{"formula": "Ge₂SbAuTe₅", "sg": "P3m1, No. 156", "case": "-1% equibiaxial strain in (0001)", "xc": "PET-OMat-S (machine-learned potential)", "cell volume per atom [Å3/atom]": 27.9}
{"formula": "cubic antiperovskite Sr₃NBi", "xc": "WC", "cell volume per atom [Å3/atom]": 27.7}
{"formula": "TaPI", "sg": "P6̄m2, No. 187", "xc": "PBE+D3(BJ)", "cell volume per atom [Å3/atom]": 21.9}
{"formula": "ordered Mg₀.₅Cd₀.₅Se", "sg": "R3m, No. 160", "case": "keeping the MgCdS₂ lattice", "xc": "SevenNet-0+D3(BJ) (machine-learned potential)", "bulk modulus K [GPa]": 92}
{"formula": "ordered In₀.₄Ga₀.₆Sb", "sg": "R3m, No. 160", "xc": "SevenNet-l3i5 (machine-learned potential)", "bulk modulus K [GPa]": 30}
{"formula": "Al₂NP", "sg": "P3m1, No. 156", "xc": "PET-OMAD-S (machine-learned potential)", "cell volume per atom [Å3/atom]": 15.0}
{"formula": "Cs3CdBr5", "sg": "I4/mcm", "xc": "HSE06", "calculated Eg [eV]": 4.31}
{"formula": "Ag₂LiScCl₆", "sg": "Fm3̄m, No. 225", "xc": "PBEsol", "calculated min. direct gap [eV]": 1.579}